| crystal | case | method | remark | result |
|---|---|---|---|---|
| MoH2Cp2 adsorbed on Mo(110) precovered with 1.7 (Cp) per nm² | surface cell area 1.75 nm² | rev-vdW-DF2 | - | net Bader charge on the adsorbate -1.64 e; work function change on adsorption -0.32 eV; highest harmonic wavenumber of the adsorbate 3151 cm-1 |
| acetic acid adsorbed on Co(0001), with a full layer of H in fcc hollows | coverage 1.19 per nm², intact | r²SCAN+rVV10 | - | net Bader charge on the adsorbate -0.02 e; work function change on adsorption -0.23 eV; magnitude of the adsorbate's Hirshfeld spin moment 0.00 μB |
| EtOH adsorbed on Ru(0001), with a full layer of H in fcc hollows | coverage 0.99 per nm², intact | r²SCAN+rVV10 | - | net Bader charge on the adsorbate 0.00 e; work function change on adsorption -0.32 eV |
| SiCl2SiCl3 on the mixed cobalt/silicon-terminated CoSi (100) surface | - | rev-vdW-DF2 | an adsorbate has partly split | net Bader charge on the adsorbate -0.24 e; work function change on adsorption (one adsorbate per 1.17 nm²) 0.48 eV; highest harmonic wavenumber of the adsorbate 520 cm-1 |